Simulation summary

Formula; Space group; Case; Functional; Surface energy [J/m²]
WMoGe2Si2; P4mm; (110) surface, 7.0 Å film; PET-OMat-S (machine-learned potential); 1.72